With r²SCAN, we obtain for neutral V_Rh (site 1 of 2) in Y4Rh3Au [P4/mmm, tetragonal] (simulation box of 32 atoms) a DOS within ~0.4 eV of EF of 0.572 states/eV per atom. With vdW-DF-cx, we obtain for S_Se (site 3 of 7) in Nb2W2Se7Te [P1, triclinic] (substitution level 1/14) a DOS within ~0.4 eV of EF of 0.527 states/eV per atom. With vdW-DF3-opt1, we obtain for Hf5Si3 [P6_3/mcm, hexagonal] a DOS within ~0.4 eV of EF of 0.495 states/eV per atom. With BEEF-vdW, we obtain for SrNiCu2 [R3m] a DOS within ~0.4 eV of EF of 0.508 states/eV per atom.